Computed values

chalcopyrite ZnGeP2 / PBEsol / c33: 130 GPa / c44: 66.2 GPa / c66: 65.6 GPa